[r2SCAN+rVV10] monoclinic Hg₂Zn₃(CN)₄Cl₂ [Cm]: crystallographic density D_x = 3.38 g/cm³, E_hull (compound itself excluded from the hull) = 340 meV/atom, E_coh per atom = 3.98 eV atom⁻¹
[r2SCAN+rVV10] CsYCdTe3 [Cmcm]: crystallographic density D_x = 5.37 g/cm³, E_hull (compound itself excluded from the hull) = -20 meV/atom, E_coh per atom = 3.64 eV atom⁻¹
[DFT-r2SCAN] monoclinic BaSnS₂ [P2₁/c]: crystallographic density D_x = 4.48 g/cm³, E_hull (compound itself excluded from the hull) = -19 meV/atom, E_coh per atom = 4.31 eV atom⁻¹ [observed: density 4.6298 g/cm³ (monoclinic, from X-ray cell)]
[r2SCAN+rVV10] cubic Ag₃AuI₄ [Pm-3m]: crystallographic density D_x = 7.75 g/cm³, E_coh per atom = 2.53 eV atom⁻¹, electronic density of states at the Fermi level N(E_F) = 0.139 per eV per atom
[DFT-r2SCAN] Sc2IrH2 [I4/mmm]: crystallographic density D_x = 7.89 g/cm³, E_hull (compound itself excluded from the hull) = 23 meV/atom, E_coh per atom = 4.85 eV atom⁻¹, electronic density of states at the Fermi level N(E_F) = 0.22 per eV per atom
[DFT-r2SCAN] rhombohedral RaPdF₆ [R-3]: crystallographic density D_x = 6.24 g/cm³, E_hull (compound itself excluded from the hull) = -221 meV/atom, E_coh per atom = 3.95 eV atom⁻¹
[DFT-r2SCAN] Ac2BeO4 [Pnma]: crystallographic density D_x = 9.15 g/cm³, E_coh per atom = 6.59 eV atom⁻¹
[r2SCAN+U] tetragonal Li₃UF₆ [P4mm]: crystallographic density D_x = 5.17 g/cm³, E_hull (compound itself excluded from the hull) = 96 meV/atom